1. α-cristobalite SiO2(101) with 4.9 single silanols per nm², reaction O-InMe(dmp)* + H2O → O-In(OH)(dmp)* + CH4 (co-reactant's ligand exchange; following O-H* + InMe2(dmp) → O-InMe(dmp)* + CH4; the grafted In is bonded to one O of the surface; dmp = 3-dimethylaminopropyl), 1.63 nm² cell: r2SCAN+rVV10 highest occupied orbital energy E_HOMO of the unreacted slab (vacuum level at zero) -5.78 eV, E_LUMO − E_vac of the slab before reaction -1.01 eV, transition-state shift in the cell's outward dipole with respect to the surface before the reaction step 0.21 e Å